Simulation summary

| Formula | Symmetry | Method | Formation energy [eV per atom] |
|---|---|---|---|
| tetragonal Bi1 Cu2 Na1 O4 | #129 | r²SCAN | -1.1 |